Computed values

- wurtzite AlN in P63mc, Be on Al's site next to Sc on Al's site, charge 0, spin 1/2, about C1 symmetry: r2SCAN on HSE06 geometries total net spin on aluminum atoms 0.00 electrons, total net spin on beryllium atoms 0.00 electrons, total net spin on nitrogen atoms 0.99 electrons, total net spin on scandium atoms 0.00 electrons